| Formula | Space group | Method | Superconducting temperature by isotropic Eliashberg theory, with spin-orbit coupling [K] |
|---|---|---|---|
| LaAuTl2 | #139 | isotropic Eliashberg theory in PBEsol, with spin-orbit coupling | 4.5 |
| Na4Sn | #87 | isotropic Eliashberg theory in PBEsol, with spin-orbit coupling | 0.0 |
| Hf3Te2 | I4/mmm | isotropic Eliashberg theory in PBEsol, with spin-orbit coupling | 0.1 |
| ZrTaC2 | #166 | isotropic Eliashberg theory in PBEsol, with spin-orbit coupling | 2.7 |
| Nb2Te2S | #11 | isotropic Eliashberg theory in PBEsol, with spin-orbit coupling | 0.6 |
| Ir3Cu | #221 | isotropic Eliashberg theory in PBEsol, with spin-orbit coupling | 10.5 |
| anti-ThCr2Si2-type La2BiO2 | - | isotropic Eliashberg theory in PBEsol, with spin-orbit coupling | 0.3 |